Relaxed structures from a DFT study of CH3I adsorbed on Si-terminated HfSi(210) (axes b < c < a)

They can include metastable forms and reference structures, such as a clean host or a free molecule. Learned potentials proposed many of the starting structures, and made any amorphous part.

A slab (CH3Hf24ISi24), relaxed in rev-vdW-DF2 with the first 20 atoms held:
53
Lattice="11.48 0 0 -4.7718 9.3161 0 0 0 22.5" pbc="T T F"
Si 0.788 1.233 6
Si 4.815 4.577 6
Si -1.598 5.891 6
Si 2.429 9.235 6
Hf 9.566 1.217 6.156
Hf 3.223 2.393 6.156
Hf 7.18 5.875 6.156
Hf 0.837 7.051 6.156
Hf 6.514 2.595 6.669
Hf 0.172 3.771 6.669
Hf 4.129 7.253 6.669
Hf -2.214 8.428 6.669
Si 4.923 0.411 6.825
Si 8.95 3.754 6.825
Si 2.537 5.069 6.825
Si 6.564 8.412 6.825
Si 2.329 3.303 8.543
Si 7.395 4.618 8.543
Si -0.057 7.961 8.543
Si 5.009 9.276 8.543
Hf 0.739 1.107 8.768
Hf 4.686 4.613 8.754
Hf -1.646 5.766 8.752
Hf 2.3 9.273 8.753
Hf 4.028 1.337 9.245
Hf 1.64 5.996 9.24
Hf 6.793 7.142 9.248
Hf 9.181 2.491 9.252
Si 6.45 2.527 9.355
Si 0.08 3.758 9.372
Si 4.065 7.185 9.353
Si -2.306 8.414 9.353
Hf 2.242 3.329 11.185
Hf 7.364 4.527 11.184
Hf -0.145 7.993 11.18
Hf 4.988 9.182 11.187
Si -2.537 6.73 11.323
Si 2.568 7.98 11.349
Si -0.146 2.072 11.351
Si 4.947 3.321 11.36
Hf 1.59 0.084 11.63
Hf 6.733 1.239 11.621
Hf 4.361 5.902 11.62
Hf -0.793 4.752 11.709
Si 1.629 5.851 12.044
Si 3.991 1.185 12.069
Si 9.027 2.515 12.051
Si 6.658 7.199 12.065
I -1.256 4.642 14.603
H -0.435 7.162 15.139
H 0.98 6.035 15.217
C -0.051 6.217 15.533
H -0.185 6.13 16.615

A slab (CH3Hf24ISi24), relaxed in rev-vdW-DF2 with the first 20 atoms held:
53
Lattice="11.48 0 0 -4.7718 9.3161 0 0 0 22.5" pbc="T T F"
Si 0.788 1.233 6
Si 4.815 4.577 6
Si -1.598 5.891 6
Si 2.429 9.235 6
Hf 9.566 1.217 6.156
Hf 3.223 2.393 6.156
Hf 7.18 5.875 6.156
Hf 0.837 7.051 6.156
Hf 6.514 2.595 6.669
Hf 0.172 3.771 6.669
Hf 4.129 7.253 6.669
Hf -2.214 8.428 6.669
Si 4.923 0.411 6.825
Si 8.95 3.754 6.825
Si 2.537 5.069 6.825
Si 6.564 8.412 6.825
Si 2.329 3.303 8.543
Si 7.395 4.618 8.543
Si -0.057 7.961 8.543
Si 5.009 9.276 8.543
Hf 0.74 1.108 8.752
Hf 4.686 4.615 8.753
Hf -1.647 5.765 8.768
Hf 2.3 9.271 8.754
Hf 4.026 1.338 9.24
Hf 9.178 2.484 9.248
Hf 1.642 5.996 9.245
Hf 6.796 7.149 9.252
Si 6.451 2.527 9.353
Si 0.08 3.756 9.352
Si 4.064 7.186 9.355
Si -2.306 8.416 9.372
Hf 2.241 3.335 11.18
Hf 7.374 4.524 11.187
Hf -0.144 7.987 11.185
Hf 4.978 9.185 11.183
Si -0.151 2.073 11.322
Si 4.954 3.322 11.349
Si -2.531 6.73 11.352
Si 2.562 7.979 11.36
Hf 6.747 1.244 11.62
Hf -0.795 4.743 11.63
Hf 4.347 5.898 11.621
Hf 1.593 0.095 11.708
Si 4.014 1.193 12.044
Si 9.044 2.541 12.065
Si 1.605 5.843 12.069
Si 6.642 7.173 12.051
I 1.124 0.006 14.603
H 1.903 2.545 15.104
H 3.336 1.443 15.202
C 2.301 1.612 15.513
H 2.166 1.538 16.596

A slab (CH3Hf24ISi24), relaxed in rev-vdW-DF2 with the first 20 atoms held:
53
Lattice="11.48 0 0 -4.7718 9.3161 0 0 0 22.5" pbc="T T F"
Si 0.788 1.233 6
Si 4.815 4.577 6
Si -1.598 5.891 6
Si 2.429 9.235 6
Hf 9.566 1.217 6.156
Hf 3.223 2.393 6.156
Hf 7.18 5.875 6.156
Hf 0.837 7.051 6.156
Hf 6.514 2.595 6.669
Hf 0.172 3.771 6.669
Hf 4.129 7.253 6.669
Hf -2.214 8.428 6.669
Si 4.923 0.411 6.825
Si 8.95 3.754 6.825
Si 2.537 5.069 6.825
Si 6.564 8.412 6.825
Si 2.329 3.303 8.543
Si 7.395 4.618 8.543
Si -0.057 7.961 8.543
Si 5.009 9.276 8.543
Hf 4.687 4.616 8.744
Hf 0.738 1.109 8.764
Hf -1.648 5.767 8.762
Hf 2.3 9.273 8.758
Hf 4.028 1.34 9.242
Hf 1.647 5.997 9.241
Hf 9.178 2.485 9.254
Si 0.078 3.759 9.349
Hf 6.787 7.141 9.254
Si 6.451 2.53 9.355
Si 4.064 7.188 9.376
Si -2.31 8.416 9.351
Hf 2.236 3.335 11.177
Hf 7.375 4.531 11.184
Hf -0.147 7.996 11.181
Hf 4.979 9.197 11.189
Si 4.946 3.324 11.321
Si -0.148 2.078 11.364
Si -2.531 6.738 11.355
Si 2.565 7.98 11.352
Hf 1.597 0.094 11.627
Hf 6.742 1.245 11.621
Hf -0.798 4.745 11.624
Hf 4.364 5.896 11.708
Si 1.584 5.853 12.042
Si 3.998 1.197 12.064
Si 9.036 2.547 12.071
Si 6.666 7.23 12.054
I 4.683 5.669 14.638
H 3.017 3.572 14.931
H 2.085 5.114 15.123
C 2.977 4.553 15.415
H 3.103 4.49 16.499

A slab (CH3Hf24ISi24), relaxed in rev-vdW-DF2 with the first 20 atoms held:
53
Lattice="11.48 0 0 -4.7718 9.3161 0 0 0 22.5" pbc="T T F"
Si 0.788 1.233 6
Si 4.815 4.577 6
Si -1.598 5.891 6
Si 2.429 9.235 6
Hf 9.566 1.217 6.156
Hf 3.223 2.393 6.156
Hf 7.18 5.875 6.156
Hf 0.837 7.051 6.156
Hf 6.514 2.595 6.669
Hf 0.172 3.771 6.669
Hf 4.129 7.253 6.669
Hf -2.214 8.428 6.669
Si 4.923 0.411 6.825
Si 8.95 3.754 6.825
Si 2.537 5.069 6.825
Si 6.564 8.412 6.825
Si 2.329 3.303 8.543
Si 7.395 4.618 8.543
Si -0.057 7.961 8.543
Si 5.009 9.276 8.543
Hf 4.687 4.623 8.738
Hf 0.738 1.112 8.759
Hf -1.651 5.765 8.769
Hf 2.299 9.271 8.755
Hf 4.031 1.335 9.232
Hf 1.645 5.994 9.247
Hf 6.79 7.143 9.242
Si 6.454 2.532 9.346
Hf 9.18 2.486 9.255
Si -2.311 8.416 9.349
Si 0.076 3.761 9.353
Si 4.066 7.183 9.377
Hf 2.231 3.337 11.179
Si 4.926 3.292 11.234
Hf 7.346 4.533 11.237
Hf -0.146 7.993 11.181
Hf 4.956 9.222 11.176
Si -0.157 2.087 11.352
Si -2.534 6.747 11.365
Si 2.563 7.964 11.36
Hf 1.607 0.116 11.616
Hf 6.743 1.236 11.604
Hf -0.801 4.75 11.631
Hf 4.378 5.888 11.701
Si 6.657 7.322 12
Si 4.007 1.192 12.056
Si 9.027 2.549 12.075
Si 1.605 5.84 12.076
I 6.102 5.087 14.114
H 4.982 2.628 14.591
C 5.489 3.291 15.301
H 6.412 2.858 15.695
H 4.82 3.65 16.088

A slab (CH3Hf24ISi24), relaxed in rev-vdW-DF2 with the first 20 atoms held:
53
Lattice="11.48 0 0 -4.7718 9.3161 0 0 0 22.5" pbc="T T F"
Si 0.788 1.233 6
Si 4.815 4.577 6
Si -1.598 5.891 6
Si 2.429 9.235 6
Hf 9.566 1.217 6.156
Hf 3.223 2.393 6.156
Hf 7.18 5.875 6.156
Hf 0.837 7.051 6.156
Hf 6.514 2.595 6.669
Hf 0.172 3.771 6.669
Hf 4.129 7.253 6.669
Hf -2.214 8.428 6.669
Si 4.923 0.411 6.825
Si 8.95 3.754 6.825
Si 2.537 5.069 6.825
Si 6.564 8.412 6.825
Si 2.329 3.303 8.543
Si 7.395 4.618 8.543
Si -0.057 7.961 8.543
Si 5.009 9.276 8.543
Hf 2.301 9.274 8.742
Hf 0.739 1.108 8.762
Hf 4.686 4.615 8.759
Hf -1.648 5.768 8.763
Hf 4.036 1.338 9.245
Hf 1.641 5.998 9.238
Hf 9.175 2.483 9.251
Si 0.077 3.758 9.35
Hf 6.791 7.143 9.255
Si 6.451 2.53 9.377
Si 4.064 7.188 9.356
Si -2.309 8.415 9.351
Hf 2.237 3.341 11.18
Hf 7.365 4.535 11.19
Hf -0.154 7.989 11.178
Hf 4.983 9.189 11.186
Si 4.947 3.325 11.346
Si 2.557 7.98 11.319
Si -0.147 2.079 11.352
Si -2.538 6.733 11.363
Hf 1.583 0.083 11.627
Hf -0.792 4.749 11.626
Hf 4.352 5.902 11.623
Hf 6.746 1.239 11.705
Si 3.96 1.198 12.05
Si 9.051 2.562 12.049
Si 1.607 5.855 12.059
Si 6.645 7.205 12.073
I 6.375 0.937 14.6
H 8.906 0.168 15.163
H 8.794 1.973 15.23
C 8.348 1.026 15.547
H 8.189 0.973 16.628
